Calculated properties

We ran DFT (r2SCAN) on Cu2InSeS2 (space group Cc) and found that its Cu 3d contribution to N(EF) in states per eV per Cu atom is 0.63, its In 5s contribution to N(EF) in states per eV per In atom is 0.011, its In 5p contribution to N(EF) in states per eV per In atom is 0.044, its Se 4p contribution to N(EF) in states per eV per Se atom is 0.35 and its S 3p contribution to N(EF) in states per eV per S atom is 0.57.
When Y2AuAl8 (space group P4/mmm, #123) is calculated with DFT (r2SCAN), the Y 4d contribution to N(EF) in states per eV per Y atom is 0.51, the Au 5d contribution to N(EF) in states per eV per Au atom is 0.079 and the Al 3p contribution to N(EF) in states per eV per Al atom is 0.25.
When Hf6MnIr5 (space group Immm, #71) is calculated with DFT (r2SCAN), the number of electrons in occupied 5d states per Hf atom is 3.0, the occupied Hf 5d band centre relative to EF is -3.43 eV, the number of electrons in occupied 3d states per Mn atom is 6.0, the occupied Mn 3d band centre relative to EF is -1.51 eV, the number of electrons in occupied 5d states per Ir atom is 8.0 and the occupied Ir 5d band centre relative to EF is -3.61 eV.
We ran r²SCAN+rVV10 shifted to the HSE06 gap on Si2As2O7 (space group P-1, #2) and found that its long-wavelength index of refraction is 1.70, its ε∞ is 2.88, its n at 589 nm is 1.72, its long-wavelength Δn is 0.059, its birefringence at 589 nm is 0.064 and its Abbe's number is 47.